DFT results

transition state of the gas-phase silylation WH2Cp2 + Si2Cl6 → WH(SiCl3)Cp2 + SiHCl3, via the spin-singlet route
functional: ωB97X-D3(BJ)
W-H distance (breaking bond): 1.72 Å
W-H Mayer bond order (breaking bond): 0.52
Si-Si distance (breaking bond): 2.99 Å
Si-Si Mayer bond order (breaking bond): 0.46
W-Si distance (forming bond): 2.57 Å
W-Si Mayer bond order (forming bond): 0.85

β-Si3N4(0001) (6.0 OH/nm², 6.0 NH/nm²), C atom (in C8H25N4Zr; bonded to 3 H and N; one of 8 alike) of reacted Zr(NMe2)4 (turned into C8H25N4Zr (with H from the slab, on O)), adsorbate coverage of 0.67 per nm²
functional: r2SCAN+rVV10
remark: the surface is metastable, as it has a lower form; other products may be lower
shortest bond length C-H: 1.09 Å
longest bond length C-H: 1.10 Å
bond length C-N: 1.46 Å
height above the adsorbate-free surface's top heavy atom: 2.8 Å

dissociation of adsorbed HCOOH into adsorbed CHOH and O on I-precovered Mo(110) (5.3 I atoms per nm²), cell cross-section 1.12 nm^2
functional: RPBE//rev-vdW-DF2
remark: not checked against measurements
reaction energy (each species adsorbed separately): -0.98 eV

MgAl2O4 in non-crystalline form, one Kr atom, at one cell's bottleneck, in a ring of 5 Al and 5 O atoms, centred 1.59 Å from the nearest atom of the undisturbed glass, closest contact Kr to O 2.54 Å
functional: r2SCAN on r2SCAN+rVV10 geometries
remark: not checked against measurements; a learned potential made the glass; bonds of the glass change; a lower path may be missing; the top is approximate, as no saddle converged
barrier to permeation (highest point of the easiest path through the glass, relative to the free gas): 5.55 eV
barrier to diffusion (highest point of the easiest path through the glass, relative to the lowest site): 4.02 eV

trisilylamine adsorbed on bare hexagonal La2O3(0001), 0.83 intact molecules per nm²
functional: rev-vdW-DF2//r2SCAN+rVV10
remark: not checked against measurements
adsorption energy (negative if bound): -0.90 eV

aqueous equilibrium [In(H3SiO4)(H2O)5]²⁺ + H3SiO4⁻ ⇌ [In(H3SiO4)2(H2O)5]⁺, ligand, in any protonation state: silicate
functional: PBE0-D3(BJ)/SMD//B3LYP-D4 with no outer waters
remark: the same calculation in ωB97M-V/SMD missed its lab check; the method's mean absolute error on like measurements is 10.0 log units
log10 of the binding constant at 25 °C: 10.2

wurtzite GaN (space group P63mc), Li on Ga's site next to P on N's site, charge -1, spin 1/2, about C3v symmetry, nucleus: Ga with 4 N at 1.94 to 1.95 Å, 4.72 Å from the atom with the most spin, mean of 6 alike
functional: PBEsol on HSE06 geometries
quadrupole coupling eQVzz/h of ⁶⁹Ga: 1.78 MHz
net spin on the atom (in its Voronoi cell): 0.001 electrons

a Ga vacancy near the interface of Al2O3 on As-terminated In0.5Ga0.5As(001), 8.3 Å into the In0.5Ga0.5As from interface 1, the upper As-terminated (001) face of In0.5Ga0.5As against Al2O3, at a site bonded to 4 As
functional: hybrid DFT (HSE06)
remark: one site in one model; one charge is only metastable; the defect moves or rebonds away from this site; not converged with the cell's size; this method missed its lab check
transition level above valence band of amorphous Al2O3 (+1/-3): 4.63 eV
transition level below conduction band of amorphous Al2O3 (+1/-3): 0.81 eV

AlN(10-10) with adsorbed NH2 (one per top Al) and H (one per top N), reaction N-H* + AlHMe2 → N-AlMe2* + H2 (first ligand exchange), periodic surface cell, 0.93 nm²
functional: ωB97M-V//r2SCAN+rVV10
remark: not checked against measurements; includes a rearrangement after desorption
desorption energy of the gaseous product: -1.07 eV

penetration of atomic fluorine into the aluminum-terminated (100) surface of RuAl, most weakly bound F adatom at a coverage of 9.8 atoms/nm² (7 per cell), the rest remaining adsorbed, from its most stable surface site to its most stable subsurface site within 2.15 Å of the surface
functional: r2SCAN+rVV10 + harmonic transition-state theory on rescaled rev-vdW-DF2 geometries and vibrations
remark: not checked against measurements; rough, as the saddle is mainly a motion of other atoms; the saddle leads to a state with another adatom moved
log10 of the rate constant in s⁻¹ (200 °C): -14.9
log10 of the rate constant in s⁻¹ (300 °C): -10.1
log10 of the rate constant in s⁻¹ (400 °C): -6.8

the third transition state in the aqueous cleavage of the Si-N bond of SiCl(OH)2-NHSiH3 (a cluster model of nitride with leftover Cl) by HF with H3PO4, 3 further explicit waters, etchant at 1 mol/L, its parts already together, associative path; at this point: Si-F forms and 2 H transfers
functional: B3LYP-D4/C-PCM
Si-N distance (bond to the leaving group): 1.876 Å
magnitude of the imaginary frequency: 122 cm-1
Si-F distance (forming bond): 2.358 Å
angle between the forming bond and the bond to the leaving group: 178 degrees

a-In–Ga–Zn–O with cation ratio In:Ga:Zn = 1:2:1, Zn atom (bonded to 4 O at 1.91 to 2.03 Å), quenched sample no. 8, free of defects
functional: DFT (r2SCAN)
remark: such values missed their lab check; a learned potential made the glass
quadrupole coupling C_Q of ⁶⁷Zn: 31.0 MHz
field-gradient asymmetry η: 0.24